Calculated properties

crystal, symmetry, case, experimental value, functional, remark, formation energy [eV per atom]
Al1 Ga1 O3, "Cm, no. 8", -, -, SevenNet-l3i5 (machine-learned potential), -, -2.42
PrAlO3, R-3c, -, -, PBE, -, -3.26
MnNiCl2Br2, C2/m, "sheet, 1 layer", -, r²SCAN+rVV10, doubtful: it includes the strain energy of another functional's geometry, -1.21
TaAsO5, P4/nmm, -, -, PBE, -, -1.95
Al1 Ga2 In1 O6, "R3, no. 146", -, -, PBEsol, -, -2.11
La1 Nb1 O8 Sc1 Ta1, "Cm, no. 8", -, -, SevenNet-l3i5 (machine-learned potential), -, -3.05
Cs2 H6 O6 Sn1, "R3̄, no. 148", -, -, PBE, -, -1.32
La5 Li1 Si4, "Amm2, no. 38", -, -, PBE, -, -0.52
TaWS2Te2, Cm, -, -, LDA, doubtful: it includes the strain energy of another functional's geometry, -0.62
IrRhPt2O8, Immm, -, -, PBE, -, -0.61
B20 cobalt monogermanide, "P2₁3, no. 198", -, -, r2SCAN, -, -0.06
MoIr, P-6m2, -, -, PW91, doubtful: it includes the strain energy of another functional's geometry, -0.20
As1 Bi1 Ni2 P2, "P2₁, no. 4", -, -, AM05, doubtful: it includes the strain energy of another functional's geometry, -0.21
Sn3SiS8, C2/m, -, -, MACE-MPA-0+D3(BJ) (machine-learned potential), -, -0.56
C1 Mo2 N1 Ti2, "I4̄m2, no. 119", -, -, PBEsol, -, -0.69
ordered HfSe₁.₂Te₀.₈, "P3m1, no. 156", -, -, PBE+D3(BJ), -, -1.12
GeBiSbSe4, R3m, -, -, MACE-MPA-0 (machine-learned potential), doubtful: it includes the strain energy of another functional's geometry, -0.27
Bi1 P1 Pd2 Sr1, "I4mm, no. 107", -, -, PBEsol, -, -0.68
Bi3 S4 Sb3 Se3 Te2, -, 2D slab, -, r2SCAN, doubtful: it includes the strain energy of another functional's geometry, -0.28
Al2 C1 S1, "R3m, no. 160", -, -, PBE, doubtful: it includes the strain energy of another functional's geometry, 0.05
As4 Ga3 P2 Sb3, "Cm, no. 8", -, -, PBE, -, -0.08
Al4BSb5, Imm2, -, -, PET-MAD-S 1.6+D3(BJ) (machine-learned potential), -, -0.04
RuMoIr2Si8, P2/m, -, -, PET-OMAD-S (machine-learned potential), doubtful: it relaxed to a cell whose proportions differ from the given one's by over 8%, -0.35
Br5 Cl1 K2 W1, "I4mm, no. 107", -, -, SevenNet-l3i5 (machine-learned potential), -, -1.19
Bi2 Sb2 Se1 Te5, "Pm, no. 6", -, -, PBE+D3(BJ), -, -0.20
NbMo3Se8, Pmm2, -, -, rSCAN, doubtful: it includes the strain energy of another functional's geometry, -0.81
In2BAs3, P3m1, -, -, PBEsol, -, 0.18
ordered Sn₀.₇₅Ge₀.₂₅Sb, "P3̄m1, no. 164", -, -, PET-OMAD-S (machine-learned potential), -, 0.05
corundum-type In2O3, R-3c, -, "formation enthalpy = -925.92 kJ/mol (α, 298 K)", PBE, -, -1.53
Th2S3-type titanium(III) oxide, -, -, "Ti2O3 (corundum, R-3c): formation enthalpy = -367 kcal/mol", PBEsol, doubtful: it includes the strain energy of another functional's geometry, -3.05
Cd2 Cl3 I5 Mg2, -, 2D slab, -, PET-MAD-S 1.6 (machine-learned potential), -, -1.35
N2 Sc1 Y1, "C2, no. 5", -, -, r2SCAN, -, -2.02